{"formula": "Hf2N", "sg": "Fd-3m", "xc": "r2SCAN meta-GGA", "formation energy per atom [eV per atom]": -1.25}
{"formula": "Li2Ti3Pd2AgIn3", "sg": "Imm2", "xc": "HSEsol", "formation energy per atom [eV per atom]": -0.39}
{"formula": "NiGa2O4", "sg": "Imma", "xc": "r2SCAN+U", "formation energy per atom [eV per atom]": -1.95}
{"formula": "Ag2Te3", "sg": "Fdd2", "xc": "r2SCAN+rVV10", "formation energy per atom [eV per atom]": 0.06}